Computed values

## MgAu5 in No. 12
r²SCAN results
K0: 135 GPa

## Mg5Pd2 in P63/mmc
r²SCAN results
K0: 67 GPa

## Cr2TaS6 in C2/m
r²SCAN+rVV10 results
K0: 39 GPa

## MgTiIrAl in No. 216
r²SCAN results
K0: 161 GPa

## MnGa in C2/m
r²SCAN results
K0: 93 GPa

## CaFe2Ga9 in P6/mmm
r²SCAN results
K0: 82 GPa

## LaSb5O12 in No. 166
r²SCAN results
K0: 95 GPa

## CaAg3Ni4O12 in No. 204
r²SCAN+U results
K0: 179 GPa

## YNiCu2 in No. 63
r²SCAN results
K0: 109 GPa

## Mn2Si in I4/mmm
r²SCAN results
K0: 119 GPa

## HfTi2P in No. 63
r²SCAN results
K0: 152 GPa

## schmitterite (UTeO5) in No. 57
r²SCAN+rVV10 results
K0: 45 GPa

## Sc3PdPtIn3 in No. 174
r²SCAN results
K0: 96 GPa

## LiYb2Cl5 in No. 15
r²SCAN results
K0: 40 GPa

## Y2MgPt2 in No. 71
r²SCAN results
K0: 103 GPa

## Rb2NbCl6 in No. 139
r²SCAN+rVV10 results
K0: 19 GPa

## Sr5Se7 in P-1
r²SCAN+rVV10 results
K0: 38 GPa

## Ba2Zn4InSi3 in No. 115
r²SCAN results
K0: 62 GPa

## Zr2MnAg in No. 123
r²SCAN results
K0: 95 GPa

## Ti2PtC in No. 166
r²SCAN results
K0: 211 GPa

## Mg6InSn2 in No. 71
r²SCAN results
K0: 46 GPa

## ScIr7 in No. 225
r²SCAN results
K0: 323 GPa

## VW in No. 221
r²SCAN results
K0: 259 GPa

## CuNi2Se4 in No. 65
r²SCAN results
K0: 84 GPa

## Sr2AuN in No. 166
r²SCAN results
K0: 48 GPa

## U4Re7Si6 in No. 229
r²SCAN results
K0: 213 GPa

## Ti4ZnSnN2 in P-6m2
r²SCAN results
K0: 153 GPa

## Tb3Al in No. 221
r²SCAN results
K0: 51 GPa

## antifluorite K2PtCl6
r²SCAN+rVV10 results
K0: 22 GPa

## Ta4GaSi in No. 124
r²SCAN results
K0: 214 GPa

## BaCdSb2 in No. 139
r²SCAN+rVV10 results
K0: 40 GPa

## Sr3TiMoO7 in No. 44
r²SCAN+U results
K0: 152 GPa